According to rev-vdW-DF2, SiMe2(NMe2)2 adsorbed on bare TiN(100) (coverage 0.86 per nm², intact) has a shortest N(adsorbate)-Ti(surface) bond length of 2.53 angstrom.

At the rev-vdW-DF2 level, tBuNH2 adsorbed on bare C54-TiSi2(001) (coverage 0.64 per nm², intact) (remark: the thin slab distorts; the surface is metastable, as it has a lower form) shows a shortest N(adsorbate)-Ti(surface) bond length of 2.29 angstrom.